DFT results

| Compound | System | Method | Remark | Piezoelectric coefficient d31 [pm/V] | Piezoelectric coefficient d32 [pm/V] | Piezoelectric coefficient d15 [pm/V] | Piezoelectric coefficient d24 [pm/V] |
|---|---|---|---|---|---|---|---|
| polar Pca2₁ phase of Hf0.5Zr0.5O2 with 12.5 cat.% Tm and compensating vacancies on 3.12% of O sites | mechanically free, single Hf14Zr14Tm4O62 SQS, monodomain, long axis as 1, polarization as 3, sign of P taken from the fluorite reference | r2SCAN+rVV10 | not checked against measurements | 2.6 | -3.5 | 3.8 | 10.3 |
| polar Pca2₁ phase of ZrO2 with 12.5 cat.% Eu and compensating vacancies on 3.12% of O sites | mechanically free, single Zr28Eu4O62 SQS, monodomain, long axis as 1, polarization as 3, sign of P taken from the fluorite reference | r2SCAN | not checked against measurements; a more distorted form of the stress-free polar phase is lower | -0.1 | -2.6 | -0.3 | 12.1 |